Crystal; Case; Theory; Remark; Result
amorphous form of InGaZnO4; O atom (neighbours Ga at 1.91 Å (which has 5 O), Zn at 2.11 Å (4 O), In at 2.12 Å (6 O), In at 2.44 Å (6 O)), quenched structure 7, no defects, broadening of 1 eV, energy axis shifted so the ZnO peak matches experiment; LAK with a full core hole on r2SCAN geometries; "such values missed their lab check; a learned potential made the glass"; "rising-edge energy at 0.25 Mb in the O K-edge absorption spectrum 531.85 eV; centroid energy of the O K-edge absorption spectrum between 528 and 548 eV 538.09 eV; location of the 1st of 3 maxima in the O K-edge absorption cross-section 534.8 eV; O K-edge XAS peak position (peak 2 of 3) 536.6 eV; O K-edge XANES peak position (peak 3 of 3) 545.1 eV"
amorphous In-Ga-Zn oxide (In:Ga:Zn = 2:2:1); O atom (neighbours Ga at 1.88 Å (which has 4 O), Zn at 1.96 Å (4 O), In at 2.06 Å (6 O)), defect-free, quenched sample 4, 1 eV broadening, energy scale calibrated to ZnO's measured peak; r2SCAN with a full core hole; "such values missed their lab check; a learned potential made the glass"; "rising-edge energy at 0.25 Mb in the O K-edge absorption spectrum 531.52 eV; centroid energy of the O K-edge absorption spectrum between 528 and 548 eV 538.46 eV; location of the 1st of 3 maxima in the O K-edge absorption cross-section 534.6 eV; O K-edge XAS peak position (peak 2 of 3) 536.6 eV; O K-edge XANES peak position (peak 3 of 3) 545.8 eV"
amorphous In-Ga-O with In:Ga = 3:1; O atom (neighbours In at 2.07 Å (which has 6 O), In at 2.15 Å (6 O), In at 2.26 Å (6 O)), quenched structure 2, no defects, broadening of 1 eV, energy axis shifted so the ZnO peak matches experiment; LAK with a full core hole on r2SCAN geometries; "such values missed their lab check; a learned potential made the glass"; "rising-edge energy at 0.25 Mb in the O K-edge absorption spectrum 531.10 eV; centroid energy of the O K-edge absorption spectrum between 528 and 548 eV 538.05 eV; location of the 1st of 3 maxima in the O K-edge absorption cross-section 533.0 eV; O K-edge XAS peak position (peak 2 of 3) 537.6 eV; O K-edge XANES peak position (peak 3 of 3) 544.4 eV"
amorphous form of In2O3; O atom (of those within 4 Å) whose 1s level changes most at an O vacancy (charge 0); LAK with a full core hole on r2SCAN geometries; "such values missed their lab check; a learned potential made the glass; most sites may ionize in a larger cell; some sites aren't minima in HSE06; some sites include a lasting rearrangement of the glass"; "mean O K-edge absorption onset over 12 sites (cross-section threshold 0.25 Mb, 1 eV broadening, calibrated to the measured ZnO peak) 530.97 eV; lower end of the range of oxygen K-edge onsets across 12 sites (defined at 0.25 Mb, 1 eV spectral broadening, energy axis calibrated with the measured ZnO peak) 530.27 eV; oxygen K-edge X-ray absorption threshold, highest of 12 sites, taken where the cross section reaches 0.25 Mb with 1 eV broadening and calibration against the measured peak of ZnO 531.53 eV; 1σ scatter of the O K-edge XAS onset over 12 sites 0.37 eV; photon energy at which the O K-edge absorption cross-section rises to 0.25 Mb (mean of the 5 sites where the absorber is bonded to 3 In, 1 eV broadening, calibrated on the experimental ZnO peak) 530.82 eV; photon energy at which the O K-edge absorption cross-section rises to 0.25 Mb (mean of the 7 sites where the absorber is bonded to 4 In, 1 eV broadening, calibrated on the experimental ZnO peak) 531.07 eV"
a-In–Ga–Zn–O with cation ratio In:Ga:Zn = 4:2:3; O atom (neighbours In at 2.04 Å (which has 5 O), In at 2.08 Å (5 O), In at 2.15 Å (6 O)), defect-free cell from quench 3, reconstructed into a lower-energy geometry, 1 eV spectral smearing, energy scale anchored to the experimental peak of ZnO; LAK with a full core hole on r2SCAN geometries; "such values missed their lab check; a learned potential made the glass"; "rising-edge energy at 0.25 Mb in the O K-edge absorption spectrum 531.26 eV; centroid energy of the O K-edge absorption spectrum between 528 and 548 eV 538.03 eV; location of the 1st of 2 maxima in the O K-edge absorption cross-section 533.4 eV; O K-edge XAS peak position (peak 2 of 2) 539.2 eV"
a-In–Ga–Zn–O with cation ratio In:Ga:Zn = 2:1:2; "O atom (neighbours Ga at 1.83 Å (which has 4 O), Ga at 1.86 Å (5 O), Zn at 2.11 Å (5 O); 3.39 Å from the defect) at an O vacancy (charge 0; the missing O was bonded to 2 In and 2 Zn; nearest metals In at 2.0 Å, In at 2.2 Å, Zn at 2.6 Å, Zn at 3.1 Å and In at 3.7 Å), broadening of 1 eV, energy axis shifted so the ZnO peak matches experiment"; r2SCAN with a full core hole; "such values missed their lab check; a learned potential made the glass; it may ionize in a larger cell"; "rising-edge energy at 0.25 Mb in the O K-edge absorption spectrum 532.45 eV; centroid energy of the O K-edge absorption spectrum between 528 and 548 eV 538.47 eV; location of the 1st of 2 maxima in the O K-edge absorption cross-section 534.7 eV; O K-edge XAS peak position (peak 2 of 2) 537.5 eV"
amorphous In-Ga-O with In:Ga = 1:1; O atom (neighbours Ga at 1.81 Å (which has 4 O), In at 2.12 Å (5 O), In at 2.12 Å (6 O)), defect-free cell from quench 2, reconstructed into a lower-energy geometry, 1 eV spectral smearing, energy scale anchored to the experimental peak of ZnO; r2SCAN with half a core hole; "such values missed their lab check; a learned potential made the glass"; "rising-edge energy at 0.25 Mb in the O K-edge absorption spectrum 531.87 eV; centroid energy of the O K-edge absorption spectrum between 528 and 548 eV 539.01 eV; location of the 1st of 4 maxima in the O K-edge absorption cross-section 534.8 eV; O K-edge XAS peak position (peak 2 of 4) 537.3 eV; O K-edge XANES peak position (peak 3 of 4) 542.8 eV; O K-edge XAS peak position (4th of 4 peaks) 546.9 eV"
a-In–Ga–Zn–O with cation ratio In:Ga:Zn = 1:1:4; O atom (neighbours Ga at 1.84 Å (which has 4 O), Zn at 1.94 Å (4 O), Zn at 2.00 Å (4 O), In at 2.41 Å (5 O)), quenched structure 3, no defects, broadening of 1 eV, energy axis shifted so the ZnO peak matches experiment; r2SCAN with half a core hole; "such values missed their lab check; a learned potential made the glass"; "rising-edge energy at 0.25 Mb in the O K-edge absorption spectrum 532.27 eV; centroid energy of the O K-edge absorption spectrum between 528 and 548 eV 538.95 eV; location of the 1st of 2 maxima in the O K-edge absorption cross-section 537.7 eV; O K-edge XAS peak position (peak 2 of 2) 543.3 eV"
amorphous In-Ga-Zn oxide (In:Ga:Zn = 1:1:2); "O atom (of a hydroxyl; neighbours Zn at 1.93 Å (which has 4 O), Zn at 2.05 Å (5 O), Zn at 2.06 Å (4 O); H at 0.984 Å; 0.98 Å from the defect) at interstitial H (charge +1; as a hydroxyl; nearest metals Zn at 2.3 Å, Zn at 2.6 Å, Zn at 2.6 Å, In at 2.7 Å and In at 2.8 Å), 1 eV broadening, energy scale calibrated to ZnO's measured peak"; LAK with a full core hole on r2SCAN geometries; "such values missed their lab check; a learned potential made the glass"; "rising-edge energy at 0.25 Mb in the O K-edge absorption spectrum 533.86 eV; centroid energy of the O K-edge absorption spectrum between 528 and 548 eV 539.69 eV; X-ray energy at which the O K-edge absorption has its only peak 538.7 eV"
a-In–Ga–Zn–O with cation ratio In:Ga:Zn = 1:3:6; O atom (neighbours Ga at 1.84 Å (which has 4 O), Zn at 2.11 Å (4 O), Zn at 2.17 Å (4 O), In at 2.19 Å (5 O)), quenched structure 1, no defects, broadening of 1 eV, energy axis shifted so the ZnO peak matches experiment; LAK with a full core hole on r2SCAN geometries; "such values missed their lab check; a learned potential made the glass"; "rising-edge energy at 0.25 Mb in the O K-edge absorption spectrum 531.93 eV; centroid energy of the O K-edge absorption spectrum between 528 and 548 eV 538.40 eV; location of the 1st of 2 maxima in the O K-edge absorption cross-section 533.7 eV; O K-edge XAS peak position (peak 2 of 2) 537.9 eV"
a-In–Ga–Zn–O with cation ratio In:Ga:Zn = 3:1:1; "O atom (neighbours In at 2.09 Å (which has 5 O), In at 2.12 Å (5 O), In at 2.12 Å (5 O); 2.35 Å from the defect) at an O vacancy (charge 0; the missing O was bonded to 3 In and 1 Ga; nearest metals In at 1.7 Å, Ga at 1.7 Å, In at 2.6 Å, In at 2.8 Å and In at 3.5 Å), broadening of 1 eV, energy axis shifted so the ZnO peak matches experiment"; r2SCAN with half a core hole; "such values missed their lab check; a learned potential made the glass"; "rising-edge energy at 0.25 Mb in the O K-edge absorption spectrum 530.91 eV; centroid energy of the O K-edge absorption spectrum between 528 and 548 eV 538.37 eV; location of the 1st of 4 maxima in the O K-edge absorption cross-section 532.7 eV; O K-edge XAS peak position (peak 2 of 4) 536.8 eV; O K-edge XANES peak position (peak 3 of 4) 539.8 eV; O K-edge XAS peak position (4th of 4 peaks) 542.1 eV"
amorphous In-Ga-Zn oxide (In:Ga:Zn = 3:1:2); "O atom (of a hydroxyl; neighbours In at 2.20 Å (which has 6 O), In at 2.23 Å (6 O), In at 2.27 Å (5 O); H at 0.999 Å; 1.0 Å from the defect) at interstitial H (charge +1; as a hydroxyl; nearest metals In at 2.6 Å, In at 2.6 Å, In at 2.7 Å, Ga at 2.8 Å and Ga at 2.9 Å), 1 eV broadening, energy scale calibrated to ZnO's measured peak"; LAK with a full core hole on r2SCAN geometries; "such values missed their lab check; a learned potential made the glass"; "rising-edge energy at 0.25 Mb in the O K-edge absorption spectrum 533.51 eV; centroid energy of the O K-edge absorption spectrum between 528 and 548 eV 539.42 eV; location of the 1st of 2 maxima in the O K-edge absorption cross-section 535.0 eV; O K-edge XAS peak position (peak 2 of 2) 539.4 eV"